At the r²SCAN level, Bi3Pt3O11 in Pn-3 shows a minimum platinum–oxygen bond distance d<sub>min</sub> of 1.99 Å and a minimum bismuth–oxygen bond distance d<sub>min</sub> of 2.25 Å.

At the r²SCAN level, ScS in P63/mmc shows an imaginary part of the dielectric constant due to interband transitions at 3 eV of 1.3 and an imaginary part of the dielectric constant due to interband transitions at 5 eV of 5.5.

At the r²SCAN level, the Mössbauer signal from 193Ir nuclei in HfIr<sub>6</sub>Sc in #123 shows a site-averaged isomer shift δ<sub>IS</sub> (rel. to Ir metal) of 0.61 mm/s.

At the r2SCAN+U level, Co<sub>5</sub>(HPO<sub>4</sub>)<sub>2</sub>(PO<sub>4</sub>)<sub>2</sub>·4H<sub>2</sub>O in #15 shows an O 2p orbital occupancy per atom of 5.1 and a band center ε_2p − E<sub>VBM</sub> of occupied O states of -3.83 eV.